First-principles data

According to r²SCAN+rVV10, the removal of one surface atom as SiCl3(g) on Si(111):Cl with one Cl on every top-layer Si atom, plus 3.5 adsorbed Cl per nm² (1.15 nm² cell) (remark: not checked against measurements; a rebuilt layer, which a real surface needn't reach; an upper bound) has an energy required for removal at the least strongly held site found, any ligands being taken from the surface of 2.23 eV.